Simulation summary

Al₃Zr (I4/mmm), suspended 0.96 nm diameter [110]-oriented nanowire, D023 structure, 24 atoms per repeat, as Al18Zr6 by DFT (r2SCAN) → fractional coordination loss 1 − ⟨Z⟩/Z_bulk of the ideal cut (neighbors within 3.4 Å) 28 %, ratio of undercoordinated to total atoms Nuc/N_tot for the ideal bulk truncation 75 %
Re (P6₃/mmc), suspended 0.74 nm diameter [0001]-oriented nanowire, 13 atoms per repeat by DFT (r2SCAN) → fractional coordination loss 1 − ⟨Z⟩/Z_bulk of the ideal cut (neighbors within 3.29 Å) 35 %, ratio of undercoordinated to total atoms Nuc/N_tot for the ideal bulk truncation 92 %